CrSiS₃ (space group P1̄, #2) | r²SCAN+rVV10 | phonon mean free path at 50% cumulative lattice thermal conductivity at 300 K (BTE, r2SCAN) 39.6 nm | four-phonon scattering rate of heat-carrying phonons normalized to their total rate at 300 K (Boltzmann equation, r2SCAN functional) 16.3 %
Be₅CN₂ (space group I4̄m2, #119) | HSE06 | theoretical electronic band gap 2.97 eV
Pt₃ZnO₄ (space group P4̄3n, #218) | r²SCAN | theoretical electronic band gap 0.00 eV
Ga₄In₄Tl₂Te₁₉ (space group P4̄, #81), temperature: 600, carriers: electrons, doping: 19 | r²SCAN | electron drift mobility along the second-best axis at T = 600 K from AMSET 20 cm²/(V s) | relative contribution of polar optical phonons to electron scattering in the pure crystal at 600 K 98 % | electron POP scattering rate at 600 K (undoped crystal) 173.0 per ps | AMSET carrier mobility at an n-type doping level of 10¹⁹ cm⁻³ and T = 600 K 20 cm²/(V s) | σ (AMSET, n_e = 10¹⁹ cm⁻³, T = 600 K) 33 S/cm | (S²σ)_max along the best-performing axis (n-type, T = 600 K, AMSET) 7.0 μW/(cm K²)
MgSiF6 (space group P312) | r²SCAN | bulk elastic modulus 80 GPa
GeSi (010) (space group P2₁, #4) | r²SCAN | surface energy per unit area 1.31 J/m2
Cd₃Cu₉GeSb₃Se₁₃ (space group R3, #146) | r²SCAN | magnetic moment 0.00 μB/atom
Mo₂NaKO₄ (space group C2/m, #12) | r²SCAN+U | maximum on-site magnetic moment 1.74 Bohr magnetons | saturation magnetisation μ_0M_s 0.00 T | lowest energy among non-FM spin configurations, referenced to FM -80 meV per magnetic atom